Computed values

compound & symmetry & method & result \\
\hline
tetragonal Mg3Ga2 & No. 127 & DFT (r2SCAN) & field gradient Vzz (Ga) 4.68 ×10²¹ V/m²; field gradient's asymmetry (Ga) 0.55; quadrupole coupling size (Ga) 19.3 MHz; highest NQR line (Ga) 10.1 MHz \\
rhombohedral Ba2MgPt & No. 160 & r2SCAN+rVV10 & field gradient Vzz (Mg) 2.40 ×10²¹ V/m²; field gradient's asymmetry (Mg) 0.00; quadrupole coupling size (Mg) 11.6 MHz; highest NQR line (Mg) 3.47 MHz \\
monoclinic Tl2Mn2TiTe6 & No. 12 & r2SCAN+rVV10 & field gradient Vzz (Ti) 0.87 ×10²¹ V/m²; field gradient's asymmetry (Ti) 0.89; quadrupole coupling size (Ti) 5.18 MHz; highest NQR line (Ti) 1.02 MHz \\
CaY2F8 & C2/m & DFT (r2SCAN) & field gradient Vzz (Ca) 2.99 ×10²¹ V/m²; field gradient's asymmetry (Ca) 0.43; quadrupole coupling size (Ca) 2.95 MHz; highest NQR line (Ca) 0.620 MHz; field gradient Vzz (Y) 6.73 ×10²¹ V/m²; field gradient's asymmetry (Y) 0.08 \\
monoclinic CuSnTeO6 & No. 15 & r2SCAN+U & field gradient Vzz (Te) 8.45 ×10²¹ V/m²; field gradient's asymmetry (Te) 0.33 \\
orthorhombic La4Y3In4 & No. 71 & DFT (r2SCAN) & field gradient Vzz (La) -18.7 ×10²¹ V/m²; field gradient's asymmetry (La) 0.23; quadrupole coupling size (La) 93.3 MHz; highest NQR line (La) 19.9 MHz \\
Zr3Ni4Ge4 & Immm & DFT (r2SCAN) & field gradient Vzz (Ni) 0.97 ×10²¹ V/m²; field gradient's asymmetry (Ni) 0.61; quadrupole coupling size (Ni) 3.79 MHz; highest NQR line (Ni) 2.01 MHz \\
orthorhombic Sc5Sn2Si2 & No. 64 & DFT (r2SCAN) & field gradient Vzz (Sn) 15.4 ×10²¹ V/m²; field gradient's asymmetry (Sn) 0.38; field gradient Vzz (Si) 2.62 ×10²¹ V/m²; field gradient's asymmetry (Si) 0.31 \\
rhombohedral Mg6InSn12 & No. 148 & DFT (r2SCAN) & field gradient Vzz (Mg) 0.51 ×10²¹ V/m²; field gradient's asymmetry (Mg) 0.61; quadrupole coupling size (Mg) 2.45 MHz; highest NQR line (Mg) 0.693 MHz; field gradient Vzz (In) 6.16 ×10²¹ V/m²; field gradient's asymmetry (In) 0.00 \\
orthorhombic MgZrSn & No. 62 & DFT (r2SCAN) & field gradient Vzz (Mg) -0.31 ×10²¹ V/m²; field gradient's asymmetry (Mg) 0.80; quadrupole coupling size (Mg) 1.48 MHz; highest NQR line (Mg) 0.404 MHz; field gradient Vzz (Zr) -1.28 ×10²¹ V/m²; field gradient's asymmetry (Zr) 0.64 \\
orthorhombic NaRhGeO4 & No. 74 & DFT (r2SCAN) & field gradient Vzz (Na) 0.88 ×10²¹ V/m²; field gradient's asymmetry (Na) 0.86; quadrupole coupling size (Na) 2.21 MHz; highest NQR line (Na) 1.23 MHz; field gradient Vzz (Rh) 1.79 ×10²¹ V/m²; field gradient's asymmetry (Rh) 0.30 \\
hexagonal Sc3OsAl3Si2 & No. 189 & DFT (r2SCAN) & field gradient Vzz (Sc) -2.12 ×10²¹ V/m²; field gradient's asymmetry (Sc) 0.74; quadrupole coupling size (Sc) 11.3 MHz; highest NQR line (Sc) 2.27 MHz; field gradient Vzz (Al) -3.06 ×10²¹ V/m²; field gradient's asymmetry (Al) 0.65 \\
orthorhombic Cu2OF2 & No. 70 & r2SCAN+U & field gradient Vzz (Cu) -11.6 ×10²¹ V/m²; field gradient's asymmetry (Cu) 0.32; quadrupole coupling size (Cu) 61.7 MHz; highest NQR line (Cu) 31.3 MHz; field gradient Vzz (O) -4.35 ×10²¹ V/m²; field gradient's asymmetry (O) 0.09 \\
monoclinic Li2MnAlO4 & No. 14 & r2SCAN+U & field gradient Vzz (Mn) 6.82 ×10²¹ V/m²; field gradient's asymmetry (Mn) 0.21; quadrupole coupling size (Mn) 54.4 MHz; highest NQR line (Mn) 16.2 MHz; field gradient Vzz (Al) -1.78 ×10²¹ V/m²; field gradient's asymmetry (Al) 0.60 \\
tetragonal Ca6MgIn & No. 139 & DFT (r2SCAN) & field gradient Vzz (Mg) -0.52 ×10²¹ V/m²; field gradient's asymmetry (Mg) 0.00; quadrupole coupling size (Mg) 2.53 MHz; highest NQR line (Mg) 0.758 MHz; field gradient Vzz (In) 2.62 ×10²¹ V/m²; field gradient's asymmetry (In) 0.00 \\
tetragonal ScTi3Rh4 & No. 123 & DFT (r2SCAN) & field gradient Vzz (Sc) -0.72 ×10²¹ V/m²; field gradient's asymmetry (Sc) 0.00; quadrupole coupling size (Sc) 3.80 MHz; highest NQR line (Sc) 0.815 MHz; field gradient Vzz (Rh) -1.95 ×10²¹ V/m²; field gradient's asymmetry (Rh) 0.60 \\